Computed values

Q: What does r2SCAN+rVV10 give for Ga4AlP5 (R3m)?
A: The calculated smallest valence-to-conduction band gap at the same k-point is 2.158 eV.